DFT results

C in Si(001) exposed to Bi at Δμ_Bi = −0.2 eV
functional: r²SCAN
surface energy: 0.701 J/m²
clearing potential: -0.993 eV
distance to a phase boundary: 0.60 eV
segregation energy: 0.100 eV